Simulation summary

## amorphous In35Mg29Sn23Hf13 oxide
r2SCAN+rVV10 results
remark: a learned potential made the glass; this method failed its lab check; its conductivities tend to be low
Allen-Feldman thermal conductivity at 300 K: 0.829 W/(m K)
thermal diffusivity at 300 K: 0.325 mm²/s

## amorphous 46.8SnO2-30.9SiO2-16ZnO-6.4In2O3 (mol%)
r2SCAN+rVV10 results
remark: a learned potential made the glass; this method failed its lab check; its conductivities tend to be low
Allen-Feldman thermal conductivity at 300 K: 0.698 W/(m K)
thermal diffusivity at 300 K: 0.300 mm²/s

## a-Zr0.85La0.15O1.172N0.502
r2SCAN+rVV10 results
remark: a learned potential made the glass; this method failed its lab check; its conductivities tend to be low
Allen-Feldman thermal conductivity at 300 K: 0.912 W/(m K)
thermal diffusivity at 300 K: 0.392 mm²/s

## amorphous Si82Zn18 oxide
r2SCAN+rVV10 results
remark: a learned potential made the glass; this method failed its lab check; its conductivities tend to be low
Allen-Feldman thermal conductivity at 300 K: 0.849 W/(m K)
thermal diffusivity at 300 K: 0.484 mm²/s

## a-Si0.73Al0.27O0.525N0.893
r2SCAN+rVV10 results
remark: a learned potential made the glass; this method failed its lab check; its conductivities tend to be low
Allen-Feldman thermal conductivity at 300 K: 1.33 W/(m K)
thermal diffusivity at 300 K: 0.623 mm²/s

## amorphous 62.7Al2O3-30.5SiO2-6.8Y2O3 (mol%)
r2SCAN+rVV10 results
remark: a learned potential made the glass; this method failed its lab check; its conductivities tend to be low
Allen-Feldman thermal conductivity at 300 K: 1.23 W/(m K)
thermal diffusivity at 300 K: 0.531 mm²/s

## a-Si0.65La0.35O0.482N0.895
r2SCAN+rVV10 results
remark: a learned potential made the glass; this method failed its lab check; its conductivities tend to be low
Allen-Feldman thermal conductivity at 300 K: 0.720 W/(m K)
thermal diffusivity at 300 K: 0.367 mm²/s

## a-Al0.51Mg0.29Y0.2O0.936N0.28
r2SCAN+rVV10 results
remark: a learned potential made the glass; this method failed its lab check; its conductivities tend to be low
Allen-Feldman thermal conductivity at 300 K: 1.12 W/(m K)
thermal diffusivity at 300 K: 0.477 mm²/s

## amorphous 94.7HfO2-2.6La2O3-2.6Ta2O5 (mol%)
r2SCAN+rVV10 results
remark: a learned potential made the glass; this method failed its lab check; its conductivities tend to be low
Allen-Feldman thermal conductivity at 300 K: 0.825 W/(m K)
thermal diffusivity at 300 K: 0.333 mm²/s

## a-Si61C5H34 (2.059 g/cc)
r2SCAN+rVV10 results
remark: a learned potential made the glass; the alloy has partly unmixed; this method failed its lab check; its conductivities tend to be low
Allen-Feldman thermal conductivity at 300 K: 0.562 W/(m K)
thermal diffusivity at 300 K: 0.314 mm²/s

## amorphous 83.7SiO2-16.3P2O5 (mol%)
r2SCAN+rVV10 results
remark: a learned potential made the glass; this method failed its lab check; its conductivities tend to be low
Allen-Feldman thermal conductivity at 300 K: 0.800 W/(m K)
thermal diffusivity at 300 K: 0.466 mm²/s

## amorphous 59.5Bi2O3-27.6SiO2-12.9Nb2O5 (mol%)
r2SCAN+rVV10 results
remark: a learned potential made the glass; this method failed its lab check; its conductivities tend to be low
Allen-Feldman thermal conductivity at 300 K: 0.506 W/(m K)
thermal diffusivity at 300 K: 0.253 mm²/s